CrB-type ZrAl [Cmcm] / DFT-r2SCAN / interband part of Im ε(ω) at a photon energy of 3 eV 14 / interband part of Im ε(ω) at a photon energy of 5 eV 11